{"formula": "Si dangling bond with three Si back-bonds in the near-interface region of Si(001) covered by Si2N2O", "case": "1.0 Å into the Si from interface 2, total charge -1, reaction: Si-H + H in a bond of the channel → bare Si + H2", "xc": "HISS", "remark": "one path at one site in one model; the bonds that change differ from those named; the products have a lower arrangement; the same calculation in HSE06 missed its lab check", "energy of the final state relative to the neutral dangling bond alone, H2 in the gas and an electron at the conduction edge of Si [eV]": 0.69}